{"compound": "SiCl₃F on Si-terminated NbSi₂(101̄2)", "method": "rev-vdW-DF2", "F-Si bond length within the adsorbate [Å]": 1.59, "Si-Cl bond length within the adsorbate [Å]": 2.03}
{"compound": "SiF₄ on Si-terminated NiSi₂(111)", "method": "rev-vdW-DF2", "F-Si bond length within the adsorbate [Å]": 1.57}